Cd7 S5 Se2 (R3m), +1% uniaxial strain along [1-100]
functional: PET-MAD-S 1.6+D3(BJ) (machine-learned potential)
strain energy: 0.314 meV/atom
uniaxial stress (tension positive): 0.410 GPa

ordered SrZr0.5Ti0.5O3 (I4/m), +3% biaxial strain in the (110) plane
functional: PBEsol
strain energy: 24.49 meV/atom
mean in-plane stress σ∥ (positive = tensile): 9.955 GPa

Cu2ZnSiS4 (Pmn21), -3.6% biaxial strain in the (001) plane, other dimensions held
functional: PET-OMat-S (machine-learned potential)
strain energy: 29.95 meV/atom
mean in-plane stress σ∥ (positive = tensile): -7.825 GPa

ordered Ga0.5Al0.5P0.5As0.5 (Pmm2), +1% biaxial strain in the (001) plane, other dimensions held
functional: LDA
strain energy: 2.376 meV/atom
mean in-plane stress σ∥ (positive = tensile): 1.740 GPa

ordered WSe1.25S0.75 (Cm), -3.6% biaxial strain in the (100) plane
functional: PBE+D3(BJ)
strain energy: 42.60 meV/atom
mean in-plane stress σ∥ (positive = tensile): -10.64 GPa

Si2GeO6 (C222), +0.8% uniaxial strain along [100]
functional: rigid-ion Morse (force field)
strain energy: 0.352 meV/atom
uniaxial stress (tension positive): 0.953 GPa

C1 Ge1 Si2 (R3m), +0.75% uniaxial strain along [11-20]
functional: PET-OMat-S (machine-learned potential)
strain energy: 0.303 meV/atom
uniaxial stress (tension positive): 0.936 GPa

C1 N1 Zr2 (R-3m), +0.5% biaxial strain in the (0001) plane
functional: SevenNet-0 (machine-learned potential)
strain energy: 0.786 meV/atom
mean in-plane stress σ∥ (positive = tensile): 1.965 GPa

cadmium(II) chloride (R-3m), +2% biaxial strain in the (0001) plane
functional: MACE-MPA-0+D3(BJ) (machine-learned potential)
strain energy: 3.744 meV/atom
mean in-plane stress σ∥ (positive = tensile): 1.174 GPa

Mo3 Nb1 Se8 (Pmm2), -2.25% biaxial strain in the (001) plane
functional: PBE+D3(BJ)
strain energy: 9.282 meV/atom
mean in-plane stress σ∥ (positive = tensile): -3.355 GPa

CsCl-type RbI (Pm-3m), +2% biaxial strain in the (001) plane, other dimensions held
functional: PBEsol
strain energy: 3.014 meV/atom
mean in-plane stress σ∥ (positive = tensile): 0.655 GPa

Al3 As1 Ga3 P5 (P3m1), +0.5% biaxial strain in the (0001) plane
functional: PET-OMat-S+D3(BJ) (machine-learned potential)
strain energy: 0.645 meV/atom
mean in-plane stress σ∥ (positive = tensile): 0.963 GPa

ordered Zr0.5Hf0.5O2 (P-4m2), +3.6% uniaxial strain along [110], other dimensions held
functional: PET-OMat-S (machine-learned potential)
strain energy: 19.35 meV/atom
uniaxial stress (tension positive): 14.76 GPa

tungsten disulphide (P63/mmc), -1.5% biaxial strain in the (0001) plane
functional: PBE+D3(BJ)
strain energy: 7.632 meV/atom
mean in-plane stress σ∥ (positive = tensile): -4.800 GPa

Ba2 O6 Sn1 Ti1 (P4/mmm), -1% biaxial strain in the (110) plane
functional: rigid-ion Morse (force field)
strain energy: 2.810 meV/atom
mean in-plane stress σ∥ (positive = tensile): -3.399 GPa

defect chalcopyrite mercury thiogallate, +1% uniaxial strain along [001]
functional: CHGNet 0.3.0 (machine-learned potential)
strain energy: 0.090 meV/atom
uniaxial stress (tension positive): 0.143 GPa

ordered Ta0.5Nb0.5As0.5P0.5 (Imm2), +2% uniaxial strain along [100], other dimensions held
functional: PET-OMat-S (machine-learned potential)
strain energy: 5.975 meV/atom
uniaxial stress (tension positive): 5.620 GPa

SnGe3Se4 (Cm), +4.5% shear strain between [001] and [010]
functional: PBEsol
strain energy: 8.437 meV/atom
shear stress: 2.789 GPa

ordered Sn0.5Ge0.25Si0.25O2 (Cmm2), -4.5% uniaxial strain along [001]
functional: PBE+D3(BJ)
strain energy: 27.44 meV/atom
uniaxial stress (tension positive): -19.03 GPa

La1 Li1 O7 V2 (I-4m2), +2% uniaxial strain along [110]
functional: PBEsol
strain energy: 2.886 meV/atom
uniaxial stress (tension positive): 3.906 GPa

KO3Br (R3m), +4.5% shear strain between [0001] and [11-20]
functional: MACE-MPA-0 (machine-learned potential)
strain energy: 1.157 meV/atom
shear stress: 0.427 GPa

ordered W0.5Mo0.5STe (P3m1), -3% biaxial strain in the (0001) plane
functional: PBE+D3(BJ)
strain energy: 27.93 meV/atom
mean in-plane stress σ∥ (positive = tensile): -7.411 GPa

ordered Mg0.5Hg0.5S (R3m), +3% biaxial strain in the (0001) plane
functional: vdW-DF-cx
strain energy: 12.51 meV/atom
mean in-plane stress σ∥ (positive = tensile): 2.720 GPa

Ge2 Si4 W3 (Fmm2), +1.6% biaxial strain in the (010) plane, other dimensions held
functional: PET-MAD-S 1.6 (machine-learned potential)
strain energy: 10.77 meV/atom
mean in-plane stress σ∥ (positive = tensile): 7.558 GPa